According to r²SCAN+rVV10, a surface O atom (bonded to Hf, and to C of the adsorbate; level with the adsorbate-free surface's top heavy atom) beside intact adsorbed acetylacetone (enol) on monoclinic HfO₂(-111) hydroxylated to 2.3 bridged and 2.3 terminal OH groups/nm² (surface coverage 0.76 nm⁻²) (remark: at best metastable, as a reacted form is lower; a bond of the surface opens) has a bond length d(O-Hf) of 2.00 angstrom and an oxygen–carbon bond distance to the adsorbate of 1.40 angstrom.